{"formula": "AlB₄N₃P₂", "sg": "Imm2", "xc": "GFN1-xTB (tight binding)", "calculated direct band gap [eV]": 2.178}
{"formula": "HfTiN2O", "sg": "I4mm", "xc": "PBEsol", "enthalpy of formation [eV atom⁻¹]": -2.18}
{"formula": "TiAs₂O₆H₂", "sg": "P3̄", "xc": "r2SCAN+D3(BJ)", "bulk modulus B [GPa]": 35}
{"formula": "Mg3Zn2Se2Te3", "sg": "R3m", "case": "+3% biaxial strain in the (10-10) plane", "xc": "PET-MAD-S 1.6 (machine-learned potential)", "E_strain [meV per atom]": 12.06, "mean biaxial stress (tension positive) [GPa]": 2.176}
{"formula": "Sc3As2S", "sg": "Immm", "case": "-2% biaxial strain in the (100) plane", "xc": "PET-MAD-S 1.6 (machine-learned potential)", "frequency of the lowest Γ-point optical mode (negative values denote imaginary frequencies) [cm⁻¹]": 108.8}
{"formula": "InAl₂PAs₂", "sg": "I4̄m2", "xc": "DSH", "calculated band-gap energy [eV]": 2.10}
{"formula": "CuSnBi", "sg": "P63mc", "xc": "WC", "cell volume per atom [Å3/atom]": 24.0}
{"formula": "SrHg₂Ge₂", "sg": "I4/mmm", "xc": "OFR2", "mean density of states in a window of roughly ±0.2 eV centred on EF [states/eV per atom]": 0.371}
{"formula": "ordered Mg₀.₅Cd₀.₅O", "sg": "Pmmn", "xc": "HSEsol", "calculated direct band gap [eV]": 3.009}
{"formula": "HfSiC₂", "sg": "P6₃mc", "xc": "EV93", "electron effective mass m* [m_0]": 0.36}
{"formula": "kesterite Ag2ZnGeS4", "sg": "I-4", "xc": "PBEsol", "enthalpy of formation [eV atom⁻¹]": -0.40, "measured": "Ag2ZnGeS4 (phase not stated): formation enthalpy -448.9 kJ/mol (298.15 K, from equilibrium with GeS, Ge and ZnS, extrapolated from about 500 K, EMF of galvanic cells)"}
{"formula": "Hf₂ZrN", "sg": "Cmmm", "case": "under uniaxial strain of +2.4% in the [010] direction", "xc": "vdW-DF", "calculated band-gap energy [eV]": 0.00}
{"formula": "YAg₂GaS₄", "sg": "I4̄", "xc": "r2SCAN", "cell volume per atom [Å3/atom]": 24.1}
{"formula": "L21 ZrRu₂Sn", "case": "ε_biax = +0.5% in the (001) plane", "xc": "HISS", "frequency of the lowest Γ-point optical mode (negative values denote imaginary frequencies) [cm⁻¹]": 191.2}
{"formula": "MgSeO4", "sg": "I-4", "case": "+1.5% biaxial strain in the (001) plane, other dimensions held", "xc": "PBE0+SOC", "calculated direct band gap [eV]": 7.019}
{"formula": "CH₄", "sg": "C2/c", "xc": "HSE06+D3", "frequency of the lowest Γ-point optical mode (negative values denote imaginary frequencies) [cm⁻¹]": 48.52}
{"formula": "HfO₂", "sg": "Pca2₁", "case": "under an applied pressure of 10 GPa", "xc": "LDA", "calculated band-gap energy [eV]": 4.48, "measured": "HfO2 (phase not stated) at ambient pressure: band gap 5.9 eV"}
{"formula": "Sr₂ZnSe₂F₂", "sg": "P4̄m2", "xc": "SevenNet-l3i5 (machine-learned potential)", "cell volume per atom [Å3/atom]": 21.4}
{"formula": "BaScLiSSe₂", "sg": "Cmcm", "case": "ε_biax = -1% in the (100) plane", "xc": "evGW0@r2SCAN", "calculated direct band gap [eV]": 3.104}
{"formula": "TiV2C", "sg": "Cmcm", "xc": "PET-OMat-S (machine-learned potential)", "enthalpy of formation [eV atom⁻¹]": -0.40}
{"formula": "VGa₃", "sg": "I4/mmm", "xc": "AM05", "remark": "doubtful: it includes the strain energy of another functional's geometry", "enthalpy of formation [eV atom⁻¹]": -0.25}
{"formula": "LuGeBi", "sg": "Cmcm", "case": "on the lattice of YGeBi", "xc": "PBEsol+SOC", "mean density of states in a window of roughly ±0.2 eV centred on EF [states/eV per atom]": 0.359}
{"formula": "ScHfSnN", "sg": "P6₃mc", "xc": "PBEsol", "frequency of the lowest Γ-point optical mode (negative values denote imaginary frequencies) [cm⁻¹]": 57.60, "phonon-induced electrical resistivity parallel to the basal plane at 300 K [uOhm cm]": 14.48, "c-axis resistivity due to electron-phonon scattering at 300 K [uOhm cm]": 31.96, "EPC constant λ": 0.363, "electron mean free path at 300 K [nm]": 8.619}
{"formula": "HfTiWCu", "sg": "Imm2", "xc": "PET-MAD-S 1.6 (machine-learned potential)", "cell volume per atom [Å3/atom]": 16.2}